SCAN run on CaPd₂Ge₂ (calcium palladium germanide) (I4/mmm, No. 139) (remark: doubtful: it includes the strain energy of another functional's geometry) finished: formation enthalpy = -0.80 eV atom⁻¹
PW91 run on LiAgCl₂ (lithium silver chloride) (R3̄m, No. 166) (remark: doubtful: it includes the strain energy of another functional's geometry) finished: formation enthalpy = -1.13 eV atom⁻¹